First-principles data

formula	functional	d_Zr-Ge (central atom-ligand bond) [Å]	d_Zr-N (central atom-ligand bond) [Å]	intrinsic atomic orbital partial charge on the central zirconium [e]	QTAIM charge on the central Zr [e]
gaseous Zr(GeH3)(NMe2)3	PBE0-D3(BJ)	2.786	2.021	1.23	2.21